Calculations on the gas-phase dissociative ionization e⁻ + [GaH3]2 → GaH3⁺ (as loosely held pieces) + GaH3 + 2 e⁻ with CCSD(T)//ωB97X-D3(BJ) (remark: not checked against measurements) yield a thermodynamic threshold energy at 0 K of 11.33 eV.